Calculated properties

crystal, symmetry, system, theory, remark, result
In-doped wurtzite AlN with In on 33.3% of cation sites, -, "(0001) epitaxial film, -2% biaxial strain, alloy modeled by one Al₃₂In₁₆N₄₈ SQS, polarization reversal of 48 formula units along the lowest path found without constraints", HSE06 on r2SCAN+rVV10 geometries, -, calculated band gap (at the transition state) 2.97 eV
Cu, Fm-3m, "freestanding 0.62-nm-thick (111)-oriented thin film, 3-atomic-layer slab, ordered Cl adsorption on the top side at a coverage of 9 × 10¹⁴ atoms/cm²", r2SCAN, this method missed its lab check on elements' work functions, "electron work function W, mean of the top and bottom sides 5.04 eV"
the reaction MoCpN(CO)* → MoCpN* + CO* on Mo(110), -, -, harmonic transition-state theory on RPBE//rev-vdW-DF2, -, "200 °C forward rate constant, log10(k/s⁻¹) 4.1; 300 °C forward rate constant, log10(k/s⁻¹) 5.8; 400 °C forward rate constant, log10(k/s⁻¹) 7.0; log10 of the backward rate constant in site⁻¹ s⁻¹ at 300 °C and unit coverages 13.1"
amorphous In-Ga-Zn oxide (In:Ga:Zn = 2:2:1), -, "O atom (bonded to 1 In, 1 Ga and 1 Zn; 1.74 Å from the defect) at interstitial H (charge -1; as a hydroxyl; nearest metals Zn at 2.5 Å, Ga at 2.5 Å, In at 2.8 Å, Zn at 2.8 Å and In at 3.0 Å)", LAK on r2SCAN geometries, "such values missed their lab check; a learned potential made the glass; metals trap two of the electrons, and in HSE06 such forms are almost never as stable as charge +1", ¹⁷O QCC (C_Q) -2.85 MHz
aqueous cleavage of the Si-O bond of Si(CH3)(OH)2-OSiH3 (a cluster model of a low-k organosilicate) by water (helped by H2PO4⁻), -, "associative attack at 1 molar etchant, with 3 more water molecules included explicitly", PBE0-D3(BJ)/SMD//B3LYP-D4, this method missed its lab check, "ΔG of the reactant complex vs. separated reactants (25 °C) 7.5 kJ mol⁻¹; ΔG(INT) vs. separated reactants (adduct, 25 °C) 78.4 kJ mol⁻¹; relative free energy of the product complex (PC) at 25 °C, with the sum of the isolated reactants set to zero 16.6 kJ mol⁻¹"
a free-standing (001) film of 6 cation layers cut from tetragonal (P42/nmc) ZrO2, -, "indexed on a 3.6 × 3.6 × 5.2 Å cell, with 3 H2O taken up on each face per 26 Å² cell", r2SCAN+rVV10, "not checked against measurements; the film left that phase as it relaxed, and what it became depends on the search; some molecules are loosely bound and turn easily; sensitive to the arrangement of H", average bond length d_avg of O coordinated to 2 metal atoms at the surface with higher E_vac 2.01 Å; mean net atomic charge from Bader analysis for oxygen bonded to 2 cations at the surface with the higher vacuum energy level -1.28 e; average bond length d_avg of O coordinated to 3 metal atoms at the surface with higher E_vac 2.09 Å; mean net atomic charge from Bader analysis for oxygen bonded to 3 cations at the surface with the higher vacuum energy level -1.32 e; mean bond distance of OH bridging 2 cations on the side with the higher vacuum level 2.20 Å; mean q_Bader of OH bound to 2 cations (face with higher E_vac) -0.70 e
bare W(110) surface, -, "reaction HfCpCl3 → Hf(C5H5)Cl2* + Cl* (HfCpCl3 = trichloro(cyclopentadienyl)hafnium) at a full inhibitor layer of aniline (bound by aniline → C6H6N* + ½ H2; 2.0 per nm²), 1.48 nm² surface unit cell, gas-phase pressure of 10 Pa", transition-state theory on rev-vdW-DF2//r2SCAN+rVV10, "not checked against measurements; from a constrained structure, not a true saddle; with estimated vibrations", "log10 k_fwd (k_fwd in s⁻¹, adsorbed reactant) at 250 °C 13.0"
amorphous In-Ga-Zn-O (In:Ga:Zn = 3:1:1), -, "In atom (bonded to 5 O and 1 H; to 6 O without the defect; 1.92 Å from the defect) at interstitial H (charge -1; as H on metal; nearest metals In at 1.9 Å, In at 1.9 Å, Ga at 2.7 Å, Zn at 3.0 Å and Zn at 3.0 Å)", LAK on r2SCAN geometries, "such values missed their lab check, which had only other elements; a learned potential made the glass; usually not the lowest form at this charge; includes a lasting rearrangement of the glass", C_Q(¹¹⁵In) -156 MHz
perovskite-type GdScO₃, -, "(001) film, -3% epitaxial strain, P21/m structure, pseudocubic cell with a ≤ b", PBEsol, the same calculation in r2SCAN+rVV10 missed its lab check; r2SCAN+rVV10 missed a lab check of how strain shifts anatase's soft mode, "soft-mode frequency along the a axis 173 cm-1; soft-mode frequency ωs in the b direction 71 cm-1; ω_soft (E ∥ c) 84 cm-1; soft-mode fraction of the ionic dielectric constant along a 0.17; soft-mode fraction of the ionic dielectric tensor component ε_ion,bb 0.31; soft-mode fraction of the ionic dielectric constant along c 0.22"
ZrCu2Zn, Fm-3m, r2SCAN structure, r2SCAN + spin-orbit coupling, -, ρλ at constant λ 15.1 ×10⁻¹⁶ Ω m²
Si–N bond cleavage by aqueous HF₂⁻ in the silicon nitride cluster model Si(NH₂)₃-N(SiH₃)₂, -, "associative attack at 1 molar etchant, with 3 more water molecules included explicitly", PBE0-D3(BJ)/SMD//B3LYP-D4, "this method missed its lab check; probably overstates the barrier, as another protonated group would leave first; ωB97M-V's Si-N barriers are far below those from measured etch rates", "Gibbs energy of activation at 25 °C taken as the largest increase from the reactants or any preceding minimum 81.1 kJ mol⁻¹; log10 k (Eyring, per bond, k in s⁻¹, 25 °C, 1 M etchant) -1.4"
PtAl, P213, "free-standing 2.93 nm thick (100) film, 24 atomic layers, both faces Al/Pt-terminated and cut 0.92 Å above the next Al/Pt layer, 300 K, current along the more conductive in-plane <100> axis, by projection on atomic spheres", r2SCAN, -, proportion of conductance from surface states in the ballistic limit (weight within 5 Å of the surface exceeding 75%) 43 %
reaction [AlF₄(H₂O)₂]⁻ + F⁻ ⇌ [AlF₅(H₂O)]²⁻ + H₂O in aqueous solution, -, -, ωB97M-V/SMD//B3LYP-D4 with no outer waters, this method missed its lab check; the method's mean absolute error on like measurements is 8.1 log units, log10 of the association constant at 25 °C 10.4; standard Gibbs energy of reaction (ΔrG°) at 25 °C -59.5 kJ mol⁻¹
Ru atom inserted into amorphous In₂O₃, -, "q = +4 e, averaged over the simulation cells", DD-PBE0 on r2SCAN geometries, not checked against measurements; a learned potential made the glass; charge or spin leaves the guest in some cells; an electronic state is unsure; a saddle is unconfirmed; a lower path may be missing, migration barrier over 10 Å from the lowest-energy site 5.25 eV
Al(C2H5)(acac) adsorbed on Al-terminated θ-CuAl2(001), -, acac: acetylacetonate, rev-vdW-DF2, -, ΔΦ (after minus before adsorption) at one adsorbate per 1.83 nm² -0.30 eV; highest harmonic vibrational frequency of the adsorbate 3057 cm-1
gaseous Si(iBu)F3, -, name: trifluoro(isobutyl)silane, B2GP-PLYP-D3(BJ)//ωB97X-D3(BJ), not checked against measurements, IE_v 11.48 eV; IE_ad 10.37 eV